Computed values

PBEsol run on cobalt in P63/mmc, #194, randomly located oxygen interstitial defects (O_i), 3.1 defects per 100 lattice sites, initialized ferromagnetically finished: typical O–O nearest-neighbor distance = 4.85 Å, typical dNN(O→Co) = 1.87 Å, typical Co–Co nearest-neighbor distance = 2.40 Å